{"compound": "Pt2Ag3NiIr", "space_group": "Cm, monoclinic", "system": "fixed IrNiCu2Ag3 cell", "method": "PBEsol", "D(E) averaged from about 0.2 eV below to about 0.2 eV above E_F [states/eV per atom]": 1.078, "spin polarisation in the vicinity of the Fermi level [%]": -25.03, "highest spin moment of any atom [Bohr magnetons]": 0.557}
{"compound": "IrV5", "space_group": "Cmmm, orthorhombic", "system": "+3% (100) biaxial strain", "method": "PBEsol", "D(E) averaged from about 0.2 eV below to about 0.2 eV above E_F [states/eV per atom]": 0.868, "total energy per atom referenced to zero strain [meV atom⁻¹]": 21.50, "mean in-plane stress σ_∥ (positive = tensile) [GPa]": 8.283}